Computed values

Compound  Space group  System  Functional  Remark  Result
2,2,6,6-tetramethyl-3,5-heptanedione (enol) adsorbed on Si0.5Ge0.5(100)-(2×1), with one H on each dimer atom  -  coverage 0.41 per nm², reacted: C11H21O2 (with H from the surface, on Si)  HSE06-D3//r2SCAN+rVV10  not checked against measurements; one random arrangement of the alloy; other products may be lower  reactive adsorption energy from the gas (negative if exothermic) -1.52 eV
H/Si(111) with one H atop every surface Si atom  -  recoil ejection of SiH from the surface, kick 25° from the outward normal at a random open azimuth to the group SiH as a whole, which has 3 Si-Si bonds to the surface and whose Si lies 1.50 Å below the highest atom, 1.15 nm² cell at 0 K  r2SCAN molecular dynamics  not checked against measurements  outward kinetic energy left to the SiH once it has escaped (estimated after a recoil of 10.03 eV) 0.26 eV; outward kinetic energy left to the SiH once it has escaped (estimated after a recoil of 11.07 eV) 1.47 eV
NiAl  Pm-3m  phosphorus trapped by the aluminum vacancy, P coordination: 8 Ni + 6 Al, incl. E_f of the Al vacancy, μ_P from P2(g), μ_Al from elemental Al  r2SCAN+rVV10 on rescaled r2SCAN geometries  not checked against measurements  solution energy (without zero-point energy) 0.00 eV; solution energy (with zero-point energy from r2SCAN) 0.02 eV
amorphous phase of InGaZnO4 (3 K/ps quench)  -  O atom (bonded to 3 Ga; 3.73 Å from the defect) at interstitial H (charge -1; as a hydroxyl; nearest metals Ga at 2.4 Å, Zn at 2.5 Å, Ga at 2.5 Å, Zn at 2.7 Å and Zn at 2.8 Å)  HSE06 on r2SCAN geometries  such values missed their lab check; a learned potential made the glass; it may ionize in a larger cell; metals trap two of the electrons, and in HSE06 such forms are almost never as stable as charge +1; includes a lasting rearrangement of the glass  quadrupole coupling C_Q of ¹⁷O 5.45 MHz
bixbyite In2O3  Ia-3  N_O-F_i associate, charge -1, spin 1/2, about C1 symmetry, nucleus: O with 4 In at 2.17 to 2.21 Å, 2.8 Å from the atom with the most spin  PBEsol on HSE06 geometries  a lower, rearranged state exists  isotropic ¹⁷O hyperfine coupling a -8.60 MHz; axial ¹⁷O hyperfine coupling b (A∥ = a + 2b) -9.74 MHz; quadrupole coupling eQVzz/h of ¹⁷O 0.58 MHz; net spin on the atom (in its Voronoi cell) 0.058 electrons
reaction CF3CF=CH2(g) + e⁻ → CH2CFCF2⁺(g) + F(g) + 2e⁻  -  parent molecule: 2,3,3,3-tetrafluoropropene  CCSD(T)//ωB97X-D3(BJ)  -  thermochemical threshold energy at 0 K 13.14 eV
one H substituting for O in amorphous In-Ga-Zn oxide (In:Ga:Zn = 3:2:1)  -  +1 charge state, H–Ga bond length 1.60 Å, shortest H···O distance 2.81 Å  r2SCAN  a learned potential made the glass; this method's wavenumbers just missed their lab check  highest harmonic wavenumber of H 1668 cm-1; Bader charge of H -0.45 e
reaction Ru(CO)* → Ru* + CO* on Ru(0001) precovered with 9.8 CO per nm²  -  surface cell area 1.02 nm²  r2SCAN+rVV10//rev-vdW-DF2  the same calculation in rev-vdW-DF2 missed its lab check on clean surfaces' barriers; only an estimate, as no saddle converged  energy of the transition state less that on the clean surface, both relative to the gas 0.88 eV
AlN  -  point defect Ca_Al, total magnetic moment 1 μB for q = 0 and 0 μB for q = -1  HSE06  such values missed their lab check  relaxation energy (charge 0, from the geometry of charge -1) 0.66 eV; Huang Rhys factor (charge 0, from the geometry of charge -1) 12; effective phonon energy (charge 0, along the 0/-1 configuration coordinate) 46 meV; relaxation energy (charge -1, from the geometry of charge 0) 0.83 eV; Huang Rhys factor (charge -1, from the geometry of charge 0) 14; effective phonon energy (charge -1, along the 0/-1 configuration coordinate) 50 meV
free pair of neutral cesium and mercury atoms  -  lowest-energy spin-unrestricted solution found  scalar-relativistic PBE0  unlike r2SCAN's  net number of unpaired spins (0.7 Å apart) 5
amorphous HfO2 with 6.7 OH per nm²  -  reaction EtOH → OEt* + H* (by O-H scission; EtOH = ethanol), 1.19 nm² cell, gas at 10 Pa  transition-state theory on HSE06-D3(BJ)//r2SCAN+rVV10  r2SCAN+rVV10 missed its lab check on sticking probabilities; one patch of a glass that a learned potential made; with estimated vibrations  log10 of the rate constant of the reaction from the adsorbed state in s⁻¹ (250 °C) 8.4
ZrSi2  Cmcm  (111) surface, outer planes as cut: Zr/Si/Si2/Si at depths of 0.0/0.1/0.9/1.7 Å, axes: 3.7 × 14.8 × 3.7 Å  RPBE//rev-vdW-DF2  not checked against measurements  surface energy 1.47 J/m2
initially unpassivated tungsten (110) surface with oxygen adsorbed to an areal density of 1.2 atoms/nm²  -  reaction H2O(g) → O(surface) + H2(g), 0.85 nm² surface cell  RPBE//r2SCAN+rVV10  r2SCAN+rVV10 missed its lab check  mean reaction energy (from zero up to this coverage) -1.45 eV
alpha-quartz SiO2  P3221  point defect Pd_Si, most stable configuration of each charge state  HSEsol  not checked against measurements  relaxation volume (charge -1, Fermi level at the valence band top) 22.5 Å³; relaxation volume (charge -1, Fermi level at the conduction band bottom) 5.9 Å³
polar o-ZrO2 with 6.25% of the cations replaced by Gd and 1.56% of the O sites left vacant as compensation  -  (111) layer biaxially strained by +1%, one Zr30Gd2O63 quasirandom cell, no configurational averaging  r2SCAN+rVV10  not checked against measurements  lattice constant a 5.296 Å; lattice constant b 5.107 Å; lattice constant c 5.150 Å
interstitial hydrogen in amorphous indium gallium zinc oxide (In:Ga:Zn = 2:1:3)  -  charge state +1, present as –OH, cation shell of O: Zn (2.01 Å), Ga (2.19 Å), In (2.21 Å), second O neighbor of H at 1.8 Å  r2SCAN  a learned potential made the glass; this method's wavenumbers just missed their lab check  harmonic O-H stretch wavenumber 3428 cm-1; O-H bond length 0.980 Å; Bader charge of H 0.58 e